DFT results

We ran PBE+D3(BJ) on Ga2Al4As3Sb3 (space group Cm) (+1.5% biaxial strain in the (100) plane, other dimensions held) and found that its hole eff. mass (directional harmonic avg.) is 0.120 m_0.

When Ag₂InS₄Y (space group #82) is calculated with LDA (remark: doubtful), the hole eff. mass (directional harmonic avg.) is 1.594 m_0.

When Al₃In₃N₄P₂ (space group #156) (under 3 GPa pressure) is calculated with vdW-DF-cx, the calculated bandgap is 0.00 eV.

When Ni6GeSi (space group P4/mmm) (+2% biaxial strain in the (001) plane) is calculated with r²SCAN, the calculated bandgap is 0.00 eV.

When AgTaW₃ (space group #8) (+2% strain applied along the [001] axis) is calculated with PBEsol, the atomic volume is 16.3 Å³/atom.

We ran LDA on InAl3Sb4 (space group P-4m2) and found that its calculated bandgap is 0.93 eV.

When MnNPV (space group #9) (biaxially strained by +0.8% in the (001) plane) is calculated with LDA, the strain energy is 0.995 meV per atom and the mean in-plane stress (negative in compression) is 1.923 GPa.

We ran PBE on InSb-I and found that its GH is 19.08 GPa, its Hill-averaged Young's modulus is 48.79 GPa, its stiffness matrix element C11 is 53.68 GPa, its stiffness matrix element C12 is 28.19 GPa, its stiffness matrix element C44 is 25.01 GPa and its Poisson's ratio νH in the Hill approximation is 0.278. In the lab, it shows a shear modulus of 23 GPa (isotropic average), a Young's modulus of 61.9 GPa (zincblende, isotropic polycrystal average), a C11 of 66.2 GPa, a C12 of 36.5 GPa (single crystal, 298 K, adiabatic), a C44 of 30.2 GPa (cubic ZnS structure) and a Poisson's ratio of 0.27 (sphalerite).